monoclinic SrLaNiRuO6 in #7 by r2SCAN+U => largest sphere-integrated spin magnetic moment 1.68 μB, energy of the most stable non-altermagnetic spin configuration with respect to the most stable altermagnetic one -14 meV per magnetic atom
Ru-1212 (Sr2GdCu2RuO8) in #123 by r2SCAN+U => largest sphere-integrated spin magnetic moment 6.89 μB; vs lab value: ordered moment 7 μB (for Gd, along c)
CrCoAl12 in Amm2 by r²SCAN => largest sphere-integrated spin magnetic moment 0.44 μB
Nb2Co2Ni in Immm by r²SCAN => largest sphere-integrated spin magnetic moment 0.86 μB